Computed values

When a complex of Al at the Si position and a K interstitial defect in low quartz (SiO2) (defect charge 0, C1 point symmetry) is calculated with r²SCAN, the mean Al–O distance (defect Al to 3 O neighbours) is 1.726 Å and the total spin magnetic moment is 0 μ_B.
When a complex of Al at the La position and an O-site vacancy in hexagonal La2O3 (charge -1, 4-fold O site, C1 site symmetry slightly distorted from Cs) is calculated with RPBE at r²SCAN's lattice, the mean Al–O distance (defect Al to 3 O neighbours) is 1.874 Å.